Computed values

Crystal; Space group; System; Functional; Calculated band gap [eV]
Ga8Se5S3; P3m1; +2% biaxial strain in the (0001) plane, other dimensions held; HSE06@PBE; 1.56